Calculated properties

1. HfSi2 [Cmcm, no. 63], native hafnium interstitial: r²SCAN (remark: not checked against measurements; its lowest form is Hf on Si's site plus Si interstitial; a lower path may exist) migration volume (along a) 1.2 Å³, Vineyard attempt frequency (along a) 19 THz, magnitude of the saddle's imaginary frequency (along a) 2.5 THz